Simulation summary

With DFT-r2SCAN, we obtain for Al3Pd2Yb [#191] an Yb 5d orbital occupancy per atom of 1.8, an occupied Yb 5d band centre relative to EF of -3.51 eV, an Yb 4f orbital occupancy per atom of 13.7, an occupied Yb 4f band centre relative to EF of -0.58 eV, a Pd 4d orbital occupancy per atom of 9.3 and an occupied Pd 4d band centre relative to EF of -3.99 eV.
Calculations on MnRb2S3 [#64] with r²SCAN+rVV10 yield a Rb 4p orbital occupancy per atom of 6.0, a VBM-referenced center of mass of the occupied Rb 4p partial DOS of -10.34 eV, a Mn 3d orbital occupancy per atom of 5.4, a VBM-referenced center of mass of the occupied Mn 3d partial DOS of -2.96 eV, a S 3p orbital occupancy per atom of 4.9 and a VBM-referenced center of mass of the occupied S 3p partial DOS of -2.08 eV.
Calculations on Ag6O8SSi [#141] with DFT-r2SCAN yield an Ag 4d orbital occupancy per atom of 9.8, a VBM-referenced center of mass of the occupied Ag 4d partial DOS of -3.00 eV, a Si 3p orbital occupancy per atom of 0.9, a VBM-referenced center of mass of the occupied Si 3p partial DOS of -5.81 eV, a S 3p orbital occupancy per atom of 1.2 and a VBM-referenced center of mass of the occupied S 3p partial DOS of -7.99 eV.
With DFT-r2SCAN, we obtain for Al3CuLa4O12 [#229] an Al 3p orbital occupancy per atom of 0.6, a VBM-referenced center of mass of the occupied Al 3p partial DOS of -4.07 eV, an O 2p orbital occupancy per atom of 5.0 and a VBM-referenced center of mass of the occupied O 2p partial DOS of -2.30 eV.
With DFT-r2SCAN, we obtain for InNbO6Sr2 [#14] an In 5s orbital occupancy per atom of 0.5, a VBM-referenced center of mass of the occupied In 5s partial DOS of -5.03 eV, an In 5p orbital occupancy per atom of 0.7, a VBM-referenced center of mass of the occupied In 5p partial DOS of -3.07 eV, a Nb 4d orbital occupancy per atom of 2.6 and a VBM-referenced center of mass of the occupied Nb 4d partial DOS of -3.18 eV.
Calculations on Al2PtRhTi2 [#187] with DFT-r2SCAN yield a Ti 3d orbital occupancy per atom of 2.9, an occupied Ti 3d band centre relative to EF of -1.95 eV, a Rh 4d orbital occupancy per atom of 8.4, an occupied Rh 4d band centre relative to EF of -3.01 eV, a Pt 5d orbital occupancy per atom of 9.0 and an occupied Pt 5d band centre relative to EF of -4.34 eV.
With DFT-r2SCAN, we obtain for LaHfPt [P4/nmm] a La 5d orbital occupancy per atom of 2.3, an occupied La 5d band centre relative to EF of -1.54 eV, a La 4f orbital occupancy per atom of 0.1, an occupied La 4f band centre relative to EF of -1.67 eV, a Hf 5d orbital occupancy per atom of 2.9 and an occupied Hf 5d band centre relative to EF of -2.48 eV.
Calculations on GaH3Na [#14] with DFT-r2SCAN yield a Ga 4s orbital occupancy per atom of 1.0, a VBM-referenced center of mass of the occupied Ga 4s partial DOS of -6.59 eV, a Ga 4p orbital occupancy per atom of 2.3, a VBM-referenced center of mass of the occupied Ga 4p partial DOS of -1.86 eV, a H 1s orbital occupancy per atom of 1.2 and a VBM-referenced center of mass of the occupied H 1s partial DOS of -2.91 eV.
Calculations on AsZr2 [#62] with DFT-r2SCAN yield a Zr 4d orbital occupancy per atom of 3.2, an occupied Zr 4d band centre relative to EF of -1.69 eV, an As 4s orbital occupancy per atom of 1.5, an occupied As 4s band centre relative to EF of -11.63 eV, an As 4p orbital occupancy per atom of 3.7 and an occupied As 4p band centre relative to EF of -3.83 eV.
With DFT-r2SCAN, we obtain for S6Y3Zr [#148] an Y 4d orbital occupancy per atom of 1.7, a Zr 4d orbital occupancy per atom of 2.7, a S 3p orbital occupancy per atom of 4.8 and an occupied S 3p band centre relative to EF of -4.44 eV.
With DFT-r2SCAN, we obtain for ThIr3B2 [P6/mmm] a Th 6d orbital occupancy per atom of 2.7, an occupied Th 6d band centre relative to EF of -3.70 eV, a Th 5f orbital occupancy per atom of 0.7, an occupied Th 5f band centre relative to EF of -2.63 eV, an Ir 5d orbital occupancy per atom of 7.8 and an occupied Ir 5d band centre relative to EF of -3.79 eV.
Calculations on Cu4GaIn [#12] with DFT-r2SCAN yield a Ga 4s orbital occupancy per atom of 1.3, an occupied Ga 4s band centre relative to EF of -6.52 eV, a Ga 4p orbital occupancy per atom of 2.5 and an occupied Ga 4p band centre relative to EF of -3.74 eV.
Calculations on CoLi2S4Sn [#7] with DFT-r2SCAN yield a Co 3d orbital occupancy per atom of 7.4, a VBM-referenced center of mass of the occupied Co 3d partial DOS of -2.18 eV, a Sn 5s orbital occupancy per atom of 1.2, a VBM-referenced center of mass of the occupied Sn 5s partial DOS of -8.37 eV, a Sn 5p orbital occupancy per atom of 2.0 and a S 3p orbital occupancy per atom of 4.9.
Calculations on GeO5RbU [#15] with r²SCAN+U yield a Rb 4p orbital occupancy per atom of 5.9, a VBM-referenced center of mass of the occupied Rb 4p partial DOS of -9.06 eV, a U 6d orbital occupancy per atom of 1.6, a VBM-referenced center of mass of the occupied U 6d partial DOS of -3.76 eV, a U 5f orbital occupancy per atom of 2.5 and a VBM-referenced center of mass of the occupied U 5f partial DOS of -1.47 eV.
Calculations on Sc2Ni3Ga9 [C2/c] with DFT-r2SCAN yield a Sc 3d orbital occupancy per atom of 2.0, an occupied Sc 3d band centre relative to EF of -2.52 eV, a Ni 3d orbital occupancy per atom of 8.9, an occupied Ni 3d band centre relative to EF of -2.76 eV, a Ga 4s orbital occupancy per atom of 1.1 and an occupied Ga 4s band centre relative to EF of -7.29 eV.
Calculations on I3K2Tl [#71] with r²SCAN+rVV10 yield a K 3p orbital occupancy per atom of 6.0, a VBM-referenced center of mass of the occupied K 3p partial DOS of -12.91 eV, a Tl 6s orbital occupancy per atom of 2.0, a VBM-referenced center of mass of the occupied Tl 6s partial DOS of -3.81 eV, a Tl 6p orbital occupancy per atom of 1.0 and an I 5p orbital occupancy per atom of 5.6.
With DFT-r2SCAN, we obtain for Ir4PtV5 [#123] a V 3d orbital occupancy per atom of 3.9, an occupied V 3d band centre relative to EF of -2.06 eV, an Ir 5d orbital occupancy per atom of 7.9, an occupied Ir 5d band centre relative to EF of -3.56 eV, a Pt 5d orbital occupancy per atom of 8.9 and an occupied Pt 5d band centre relative to EF of -4.26 eV.
Calculations on Ge5SeY8 [#82] with DFT-r2SCAN yield a Se 4p orbital occupancy per atom of 4.6 and an occupied Se 4p band centre relative to EF of -4.96 eV.
Calculations on C6H7ClN4O2 [C2/c] with r²SCAN+rVV10 yield a N 2p orbital occupancy per atom of 3.0, a VBM-referenced center of mass of the occupied N 2p partial DOS of -4.89 eV, a Cl 3p orbital occupancy per atom of 5.0 and a VBM-referenced center of mass of the occupied Cl 3p partial DOS of -3.33 eV.
With r²SCAN+rVV10, we obtain for S2SeTl2 [#36] a Tl 6s orbital occupancy per atom of 1.9, a VBM-referenced center of mass of the occupied Tl 6s partial DOS of -4.65 eV, a Tl 6p orbital occupancy per atom of 0.9, a Se 4p orbital occupancy per atom of 3.9, a S 3p orbital occupancy per atom of 4.5 and a VBM-referenced center of mass of the occupied S 3p partial DOS of -2.76 eV.
With DFT-r2SCAN, we obtain for ScY [#51] an Y 4d orbital occupancy per atom of 2.2, an occupied Y 4d band centre relative to EF of -1.07 eV, a Sc 3d orbital occupancy per atom of 1.7 and an occupied Sc 3d band centre relative to EF of -0.89 eV.
Calculations on Ag2Zr [#191] with DFT-r2SCAN yield a Zr 4d orbital occupancy per atom of 3.2, an occupied Zr 4d band centre relative to EF of -1.61 eV, an Ag 4d orbital occupancy per atom of 9.8 and an occupied Ag 4d band centre relative to EF of -5.01 eV.
With DFT-r2SCAN, we obtain for Ba3LaO9Ti2 [#164] a Ti 3d orbital occupancy per atom of 2.0, an occupied Ti 3d band centre relative to EF of -2.72 eV, an O 2p orbital occupancy per atom of 5.0 and an occupied O 2p band centre relative to EF of -1.77 eV.
Calculations on La4NSbSi [#63] with r²SCAN+rVV10 yield a Sb 5s orbital occupancy per atom of 1.5, an occupied Sb 5s band centre relative to EF of -9.42 eV, a Sb 5p orbital occupancy per atom of 3.7, an occupied Sb 5p band centre relative to EF of -2.65 eV, a N 2p orbital occupancy per atom of 3.8 and an occupied N 2p band centre relative to EF of -3.31 eV.
Calculations on Rh2SbSc [#225] with DFT-r2SCAN yield a Sb 5p orbital occupancy per atom of 3.4 and an occupied Sb 5p band centre relative to EF of -4.91 eV.
With r²SCAN+rVV10, we obtain for In2S5 [#9] an In 5s orbital occupancy per atom of 1.0, a VBM-referenced center of mass of the occupied In 5s partial DOS of -6.22 eV, an In 5p orbital occupancy per atom of 1.5, a S 3p orbital occupancy per atom of 4.4 and a VBM-referenced center of mass of the occupied S 3p partial DOS of -3.02 eV.
With DFT-r2SCAN, we obtain for hafnium disulphide [#227] a Hf 5d orbital occupancy per atom of 2.6, a S 3p orbital occupancy per atom of 4.6 and a VBM-referenced center of mass of the occupied S 3p partial DOS of -2.32 eV.
With DFT-r2SCAN, we obtain for La2Ni3Zn2 [C2/m] a La 5d orbital occupancy per atom of 2.4, an occupied La 5d band centre relative to EF of -2.22 eV, a La 4f orbital occupancy per atom of 0.2, an occupied La 4f band centre relative to EF of -1.71 eV, a Ni 3d orbital occupancy per atom of 8.9 and an occupied Ni 3d band centre relative to EF of -1.87 eV.
Calculations on AgAl4La2Pd3 [#115] with DFT-r2SCAN yield an Ag 4d orbital occupancy per atom of 9.7, an occupied Ag 4d band centre relative to EF of -5.64 eV, an Al 3p orbital occupancy per atom of 2.1 and an occupied Al 3p band centre relative to EF of -2.50 eV.
Calculations on KMnO8Sn3 [#8] with r²SCAN+U yield a Sn 5p orbital occupancy per atom of 0.9, a VBM-referenced center of mass of the occupied Sn 5p partial DOS of -6.00 eV, an O 2p orbital occupancy per atom of 5.1 and a VBM-referenced center of mass of the occupied O 2p partial DOS of -4.47 eV.
Calculations on YFeRhGe2 [I-4m2] with DFT-r2SCAN yield an Y 4d orbital occupancy per atom of 2.1, an occupied Y 4d band centre relative to EF of -2.82 eV, a Fe 3d orbital occupancy per atom of 6.7, an occupied Fe 3d band centre relative to EF of -3.08 eV, a Rh 4d orbital occupancy per atom of 8.4 and an occupied Rh 4d band centre relative to EF of -3.01 eV.
Calculations on Fe17Gd2N3 [#166] with DFT-r2SCAN yield a Gd 5d orbital occupancy per atom of 2.2, an occupied Gd 5d band centre relative to EF of -2.70 eV, a Gd 4f orbital occupancy per atom of 7.0, an occupied Gd 4f band centre relative to EF of -4.84 eV, a Fe 3d orbital occupancy per atom of 6.7 and an occupied Fe 3d band centre relative to EF of -2.69 eV.